Computed values

Compound & Symmetry & System & Functional & Result \\
\hline
RhSn$_2$ & Pnma & - & LDA & average DOS within approximately ±0.4 eV of the Fermi level 0.481 states/eV per atom \\
VPt$_2$S$_2$Se$_4$ & P-3m1 & ferromagnetic (10-10) planes stacked antiferromagnetically & r2SCAN+D3(BJ) & average DOS within approximately ±0.4 eV of the Fermi level 0.366 states/eV per atom; maximum site-projected spin moment 1.479 Bohr magnetons; energy difference E − E$_{FM}$ (reference initialized as FM) 22.09 meV per V atom \\
MgNi$_2$Ga & Fm-3m & - & PBEsol & average DOS within approximately ±0.4 eV of the Fermi level 0.571 states/eV per atom \\
Au$_9$InSn$_2$ & P-6m2 & biaxial ε$_∥$ = +1.5%, (0001) plane & r2SCAN & average DOS within approximately ±0.4 eV of the Fermi level 0.330 states/eV per atom; half-trace of the in-plane stress tensor (compression negative) 0.645 GPa \\